Computed values

* BeHg<sub>3</sub>Se<sub>2</sub>Te<sub>2</sub> (Cmm2): r2SCAN average volume per atom 29 Å3/atom
* B<sub>4</sub>PAsSb<sub>2</sub> (R3m), uniaxial strain ε = -0.5% along [11-20]: PBEsol average volume per atom 15 Å3/atom
* KNaIn2Br4 (P2/m): r2SCAN average volume per atom 34 Å3/atom
* half-Heusler TaIrGe: rev-vdW-DF2 average volume per atom 18 Å3/atom